| compound | symmetry | functional | result |
|---|---|---|---|
| Re₂GaO₆ | P4₂/mnm, #136 | DFT-PBEsol | volumetric mass density 9.60 g cm⁻³; Fermi-level density of states 0.27 per eV per atom |
| Bi₂Si₂O₇ | P1̄, #2 | DFT-r2SCAN | volumetric mass density 6.52 g cm⁻³; formation energy with respect to competing phases 26 meV atom⁻¹; atomization energy per atom 5.34 eV atom⁻¹ |
| Zr2N | P-3m1 | DFT-r2SCAN | volumetric mass density 6.65 g cm⁻³; formation energy with respect to competing phases 38 meV atom⁻¹; atomization energy per atom 6.73 eV atom⁻¹; Fermi-level density of states 0.63 per eV per atom |
| Cd₂PdCa | Cmcm, #63 | DFT-r2SCAN | volumetric mass density 6.94 g cm⁻³; atomization energy per atom 2.61 eV atom⁻¹; Fermi-level density of states 0.50 per eV per atom |
| Au₅Mg₃Gd₂ | R3̄m, #166 | r2SCAN+rVV10 | volumetric mass density 11.30 g cm⁻³; atomization energy per atom 4.01 eV atom⁻¹; Fermi-level density of states 0.442 per eV per atom |
| BHS | P213 | DFT-r2SCAN | volumetric mass density 2.21 g cm⁻³; formation energy with respect to competing phases -31 meV atom⁻¹; atomization energy per atom 4.15 eV atom⁻¹ |
| PBr₄Cl₃ | P2₁/m, #11 | r2SCAN+D4 | volumetric mass density 2.96 g cm⁻³; formation energy with respect to competing phases -6 meV atom⁻¹ |
| OsAgO₃ | R3̄c, #167 | DFT-r2SCAN | volumetric mass density 10.18 g cm⁻³; formation energy with respect to competing phases 100 meV atom⁻¹; atomization energy per atom 4.65 eV atom⁻¹ |
| LuScCm₂O₆ | C2/m, #12 | DFT-r2SCAN | volumetric mass density 10.26 g cm⁻³; formation energy with respect to competing phases 69 meV atom⁻¹; atomization energy per atom 6.92 eV atom⁻¹ |
| Y₈As₃I₈ | P2/m, #10 | r2SCAN+rVV10 | volumetric mass density 5.22 g cm⁻³; atomization energy per atom 4.49 eV atom⁻¹; Fermi-level density of states 0.194 per eV per atom |
| V4Al | I4/m | DFT-r2SCAN | volumetric mass density 5.44 g cm⁻³; atomization energy per atom 4.67 eV atom⁻¹; Fermi-level density of states 0.83 per eV per atom |
| Be₄MgO₅ | I4̄, #82 | DFT-r2SCAN | volumetric mass density 3.03 g cm⁻³; formation energy with respect to competing phases 98 meV atom⁻¹; atomization energy per atom 5.99 eV atom⁻¹ |